Q: What does r²SCAN give for interstitial H in MoN [Pnma] (most stable site, H next to 3 Mo and 4 N) (remark: rough, from a coarse k-mesh)?
A: The relaxation volume is 2.8 Å^3.

Q: What does HSE give for substitutional boron (BSi) in diamond cubic elemental silicon [Fd3̄m, cubic] (energetically preferred configuration in each charge state)?
A: The ΔV_rel (q = -1, EF = EV) is -18.3 Å^3, the relaxation volume in charge state -1 with the Fermi level at the conduction band minimum is -15.5 Å^3, the strain derivative of the defect formation energy, dE_f/dε, for biaxial tension in the (001) plane, q = -1, EF at the VBM is 141 meV/% and the strain sensitivity of the charged-state formation energy at the VBM, q = -1, uniaxial tensile stress along [110], signed per unit tensile strain is 66 meV/%.

Task: estimate the r²SCAN result for antimony on the gallium site (SbGa) in indium gallium zinc oxide (InGaZnO₄) [P2/m, monoclinic] (cations ordered, energetically most favourable configuration at each charge) (remark: not checked against measurements).
Answer: ΔV_rel (q = +2, EF = EV) 13.0 Å^3, relaxation volume in charge state +2 with the Fermi level at the conduction band minimum 19.4 Å^3, strain derivative of the defect formation energy, dE_f/dε, for biaxial tension in the (001) plane, q = +2, EF at the VBM 44 meV/% and strain sensitivity of the charged-state formation energy at the VBM, q = +2, uniaxial tensile stress along [100], signed per unit tensile strain -10 meV/%

Task: estimate the DD-r2SCAN result for Si on Hf's site next to interstitial O in HfO2 [Pca21] (in its lowest form at each charge) (remark: not checked against measurements).
Answer: ΔV_rel (q = -2, EF = EV) 8.0 Å^3, relaxation volume in charge state -2 with the Fermi level at the conduction band minimum 4.4 Å^3, strain derivative of the defect formation energy, dE_f/dε, for biaxial tension in the (001) plane, q = -2, EF at the VBM -5 meV/% and strain sensitivity of the charged-state formation energy at the VBM, q = -2, uniaxial tensile stress along [100], signed per unit tensile strain -3 meV/%

Q: What does HSE give for silicon on the phosphorus site (SiP) in ZB indium monophosphide (energetically preferred configuration in each charge state)?
A: The relaxation volume of the defect with charge 0 is 5.3 Å^3, the strain derivative of the formation energy in charge state 0 under tensile biaxial strain in the (001) plane is -21 meV/%, the lowest slope of formation energy vs. tensile strain among defect orientations, uniaxial stress along [110], charge 0 is -28 meV/% and the rate of change of the formation energy with uniaxial-stress tensile strain along [110], q = 0, highest value over orientations is 6 meV/%.

Task: estimate the HSE result for a complex of an aluminum-site vacancy and fluorine on the oxygen site (VAl–FO) in α-aluminum(III) oxide [R3̄c, rhombohedral] (energetically preferred configuration in each charge state) (remark: not checked against measurements).
Answer: ΔV_rel (q = -2, EF = EV) 4.8 Å^3, relaxation volume in charge state -2 with the Fermi level at the conduction band minimum -11.7 Å^3, strain derivative of the defect formation energy, dE_f/dε, for biaxial tension in the (001) plane, q = -2, EF at the VBM -205 meV/%, lowest slope of formation energy vs. tensile strain among defect orientations, uniaxial stress along [100], charge -2, Fermi level at the valence band maximum -80 meV/% and formation energy change per unit tensile strain under [100] uniaxial stress, highest value over orientations, q = -2, EF at the valence band maximum -61 meV/%

Q: What does GGA-PBEsol give for a complex of a tantalum-site vacancy and germanium on the tantalum site (VTa–GeTa) in θ-tantalum(III) nitride (most stable configuration on the diffusion path) (remark: a rival form or path lies close; not checked against measurements)?
A: The relaxation volume is -2.2 Å^3.

Task: estimate the RPBE result for Pt on Ni's site in MnP-type NiSi [Pnma] (remark: not checked against measurements).
Answer: relaxation volume 7.0 Å^3, dE_f/dε for biaxial strain in the (001) plane, tension positive -74 meV/% and formation energy change per unit tensile strain under [100] uniaxial stress -22 meV/%